Task: estimate the r2SCAN+rVV10 result for the reaction O-ZnEt* + H2O2 → O-Zn(OEt)* + H2O (oxidant's insertion; following O-H* + ZnEt2 → O-ZnEt* + C2H6; the grafted Zn is bonded to one O and one OH of the surface) on hydroxylated wurtzite ZnO(0001), with 5.6 bridging OH per nm² (1.08 nm² cell) (remark: other bonds change too; the polar slab has an unscreened field; the saddle covers only a later part of the step).
Answer: d(Zn–O) at the TS (bond formed) 1.99 angstrom, d(C–O) at the TS (bond formed) 2.36 angstrom, d(H–O) at the TS (bond formed) 1.76 angstrom, d(Zn–C) at the TS (bond cleaved) 3.05 angstrom, TS bond length of the O–O bond that is cleaved 2.64 angstrom and d(O–H) at the TS (bond cleaved) 0.99 angstrom